{"compound": "Rb2CeAs2O6", "space_group": "P-3m1", "method": "DFT (r2SCAN)", "average volume per atom [Å3/atom]": 20.8}
{"compound": "trigonal Ce6CdSi2S14", "space_group": "No. 143", "method": "DFT (r2SCAN)", "average volume per atom [Å3/atom]": 23.1}